DFT results

r²SCAN+rVV10 predicts that In2Se3-oct on HfNCl has an E<sub>bind</sub> of 12.17 meV/Å², a van der Waals gap of 3.454 angstrom and an interface dipole potential step of 0.089 eV.
DFT (r2SCAN) gives Zr on c-BN(001) a γ<sub>int</sub> of 1.75 J m⁻².
r²SCAN+rVV10 with HSE06 band edges predicts that 1L-WSTe/1L-PtS<sub>2</sub> (remark: unreliable, as it has next to no gap; this method failed a lab check: barrier for holes) has a valence band offset ΔE<sub>v</sub> (positive if lower in WSTe) of -2.120 eV.
r²SCAN+rVV10 gives Nb(110) on Al2O3(01−12) (corundum structure) (remark: this method failed a lab check: a work of adhesion's change between two substrates) an interfacial cleavage energy of 1.92 J m⁻², a work of adhesion (limited to the metal's work of cohesion) of 1.92 J m⁻² and a contact angle of 103 deg.
r²SCAN+rVV10 gives I4/mmm VNi3(112) on Fm-3m GeTe(111) (remark: this method failed a lab check: work of separation) a work of separation (WoS) of 2.17 J m⁻².
r²SCAN+rVV10 gives rhombohedral AlF<sub>3</sub> (01-12) on top of hexagonal CdS (11-20) a work of separation (WoS) of 0.93 J m⁻², a minimum interfacial distance of 2.25 angstrom and an interfacial dipole energy of 1.97 eV.
r²SCAN+rVV10 gives bilayer LaTe3 a normal stiffness K<sub>n</sub> of 46.3 GPa/nm, a shear stiffness of 12.3 GPa/nm and an interlayer gap between outermost atomic planes of 3.771 angstrom.
r²SCAN+rVV10 predicts that cubic Nb (100) on top of cubic Nb<sub>3</sub>Al<sub>2</sub>C (100) has a work of separation (WoS) of 4.58 J m⁻², a minimum interfacial distance of 2.08 angstrom and a V<sub>CPD</sub> of -0.41 eV.
r²SCAN with HSE06 band edges gives LaIr<sub>5</sub>/AlN (0001) (remark: this method failed its lab check) an electron Schottky barrier of 3.11 eV and a hole Schottky barrier of 2.50 eV.
r²SCAN+rVV10 with HSE06 band edges predicts that I4/mmm Pt2Si(100) on Fm-3m Mg2Si(111) (remark: this method failed a lab check: a barrier's change between two metals on one substrate) has an electron Schottky barrier of 0.09 eV and a hole Schottky barrier of 0.45 eV.
r²SCAN+rVV10 gives Pt (111) deposited on HfO<sub>2</sub> (001) (baddeleyite type) an interlayer distance at the interface of 1.74 angstrom.
r²SCAN+rVV10 gives cubic Nb<sub>3</sub>Sn (100) on top of cubic ThN (100) a work of separation (WoS) of 3.13 J m⁻², a minimum interfacial distance of 2.10 angstrom and a V<sub>CPD</sub> of 1.21 eV.
r²SCAN+rVV10 predicts that P63/mmc Ti2AlC(0001) on F-43m BP(110) has a minimum interfacial distance of 2.20 angstrom and an interfacial dipole energy of -0.54 eV.
DFT (r2SCAN) predicts that ZrGe<sub>2</sub>/AlN (000-1) has a γ<sub>int</sub> of 1.76 J m⁻².
r²SCAN+rVV10 with HSE06 band edges gives cubic Ca<sub>4</sub>Al<sub>6</sub>O<sub>13</sub> (100) with a rhombohedral CuRhO<sub>2</sub> (01-12) overlayer a valence band offset ΔE<sub>v</sub> (positive if lower in Ca<sub>4</sub>Al<sub>6</sub>O<sub>13</sub>) of 2.15 eV and a conduction band offset ΔE<sub>c</sub> (positive if lower in Ca<sub>4</sub>Al<sub>6</sub>O<sub>13</sub>) of -1.16 eV.
r²SCAN+rVV10 with HSE06 band edges gives cubic LiZnP (110) contacted by trigonal ZrTe<sub>2</sub> (0001) (remark: this method failed a lab check: a barrier's change between two metals on one substrate) an electron Schottky barrier of 1.69 eV and a hole Schottky barrier of 0.16 eV.
DFT (r2SCAN) predicts that HfNi<sub>2</sub>Ga/H-terminated diamond (111) has a γ<sub>int</sub> of 0.59 J m⁻².
r²SCAN with HSE06 band edges predicts that ErAu on 4H-SiC(000-1) (remark: this method failed its lab check; 4f levels left out) has an electron Schottky barrier of 1.58 eV and a hole Schottky barrier of 1.55 eV.
r²SCAN+rVV10 gives Pmmn Cu3Sn(021) on Pnma Sb2Se3(100) a minimum interfacial distance of 2.41 angstrom and an interfacial dipole energy of -0.14 eV.
r²SCAN with hybrid band edges gives InP covered by a-Al<sub>0.8</sub>La<sub>0.2</sub>O<sub>0.91</sub>N<sub>0.39</sub> (remark: a learned potential made the glass; this method failed its lab check) a conduction band offset ΔE<sub>c</sub> (positive if lower in InP) of 2.429 eV and a valence band offset ΔE<sub>v</sub> (positive if lower in Al<sub>0.8</sub>La<sub>0.2</sub>O<sub>0.91</sub>N<sub>0.39</sub>) of 1.226 eV.
r²SCAN with hybrid band edges predicts that amorphous Sc0.8Al0.2O1.5 on GaN (remark: a learned potential made the glass; this method failed a lab check: barrier for electrons) has a conduction band offset ΔE<sub>c</sub> (positive if lower in GaN) of 1.942 eV.
r²SCAN+rVV10 with HSE06 band edges predicts that Cr(110) on CaO(001) (rock salt structure) has an electron Schottky barrier of 2.01 eV.
r²SCAN+rVV10 gives Au (111) deposited on B-type pentoxide-type Nb<sub>2</sub>O<sub>5</sub> (110) (remark: this method failed a lab check: a work of adhesion's change between two substrates) an interfacial cleavage energy of 0.68 J m⁻², a work of adhesion (limited to the metal's work of cohesion) of 0.68 J m⁻² and a contact angle of 116 deg.
r²SCAN+rVV10 with HSE06 band edges predicts that orthorhombic BaAu<sub>2</sub>P<sub>4</sub> (011) with an orthorhombic Ca<sub>3</sub>SiO (110) overlayer has a valence band offset ΔE<sub>v</sub> (positive if lower in BaAu<sub>2</sub>P<sub>4</sub>) of 0.85 eV and a conduction band offset ΔE<sub>c</sub> (positive if lower in BaAu<sub>2</sub>P<sub>4</sub>) of 0.63 eV.